Computed values

With HSE06, we obtain for Ir_W defect in a free-standing 2H-WSe$_{2}$ monolayer (remark: a hybrid suits the metal reservoir poorly; a lower bound, as the guest's own compounds aren't counted; not checked against measurements) an E^f(q = 0) at the W-rich limit, Ir chemical potential set by bulk fcc Ir of 3.16 eV and an E^f(q = 0) at the Se-rich limit, Ir chemical potential set by bulk fcc Ir of 1.22 eV.

With HSE06, we obtain for a pair of chlorine atoms replacing neighboring sulfur atoms on opposite faces of a free-standing 2H-phase MoS$_{2}$ monolayer (remark: not checked against measurements) a neutral formation energy from Cl$_{2}$ gas and α-S of 2.37 eV.

Calculations on Cl_S defect in a free-standing 2H-WS$_{2}$ monolayer with r²SCAN+rVV10 (remark: not checked against measurements) yield a neutral formation energy from Cl$_{2}$ gas and α-S of 1.49 eV.